Within r²SCAN+rVV10, a (100)-oriented surface of CsAgZrTe$_2$S (space group P2$_1$/m, #11) is found to have a surface energy of 0.44 J m⁻².

Sr$_2$MgSe$_3$ (space group Cmc2$_1$, #36) was studied in r²SCAN+rVV10, where its formation energy from the elements equals -1.99 eV/atom.

ordered MgTe$_{0.2}$Se$_{0.8}$ (space group I4/m, #87) was studied in the study of doping limits (r²SCAN+rVV10, against HSE06's band edges), where its p-type pinning level E$_{pin}$ − E$_{VBM}$ equals 0.23 eV, its E$_{CBM}$ − E$_{pin}$ for n-type doping equals -0.34 eV and its larger of the n-type and p-type doping limits equals 0.23 eV.

Within PBE0, Ba3Sr3Be2O8 (space group R32) is found to have a calculated E$_{gap}$ of 5.28 eV.

FeB$_4$O$_7$ (space group Fdd2, #43) was studied in r²SCAN+U (remark: the magnetic order is undecided), where its site magnetic moment (max.) equals 3.47 μ_B and its magnetization equals 0.50 T.

Within r²SCAN+rVV10, HgCd2ZnTe4 (space group P-4m2) is found to have a calculated density of 6.31 g/cc, a signed distance to the hull of all other phases (positive above) of 13 meV/atom and a cohesive energy (E$_{coh}$) of 2.31 eV/atom.

ordered In$_{0.25}$Ga$_{0.5}$Al$_{0.25}$As (space group I$\bar{4}$2m, #121) was studied in G0W0@r²SCAN (with r²SCAN's spin-orbit coupling added), where its calculated lowest direct G₀W₀ quasiparticle gap including SOC equals 1.44 eV and its calculated G0W0+SOC direct–fundamental gap difference equals 0.00 eV.

TaCuRb<sub>2</sub>Te<sub>2</sub>Se<sub>2</sub> (space group Fdd2, orthorhombic) was studied in HSE06 hybrid DFT, where its calculated E$_{gap}$ equals 2.07 eV.

ordered Na$_{0.5}$Li$_{2.5}$Co$_4$Al$_5$ (space group P4mm, #99) was studied in r2SCAN meta-GGA, where its cell volume per atom equals 14.3 A^3/atom.

Fe2P-type Pd$_2$Ge was studied in r2SCAN meta-GGA, where its shear modulus μ equals 44 GPa and its elastic modulus equals 122 GPa.

CsTlGa$_2$S$_4$ (space group C2/c, #15) was studied in r2SCAN meta-GGA, where its shear modulus μ equals 11 GPa and its elastic modulus equals 29 GPa.

Within r²SCAN+U, MnFeCrO4 (space group Imma) is found to have a site magnetic moment (max.) of 3.98 μ_B, a magnetization of 0.46 T and an energy by which FM order is favored over the best competing order of -107 meV per magnetic atom. Experiment gives MnFeCrO4 (spinel, Fd-3m) a saturation moment per atom of 0.0357 μB.